First-principles data

InSbSe2 (space group R-3m), (10-10) surface, 7.2 Å film
functional: HSE12s
theoretical Eg (direct): 0.786 eV

ZnAlSbTe (space group R3m)
functional: r²SCAN
theoretical E_gap: 1.61 eV